r²SCAN+rVV10 gives the band of the O-H stretch of OH bonded to Hf (the highest in wavenumber of 3 such; one mode per cell) at the reacting site before the step Hf-O-H* + InMe3 → Hf-O-InMe2* + CH4 (earlier: HfCl4 binds at O-H and loses Cl as HCl, then H2O replaces the grafted group's Cl with OH, releasing HCl (three times)) on α-cristobalite SiO2(101) with 4.9 single silanols per nm² (1.6 nm² cell) an avg. bond length (stretching bonds) of 0.954 Å and a longitudinal interatomic force constant (Cartesian IFC) of the bond of 53.3 eV/Å².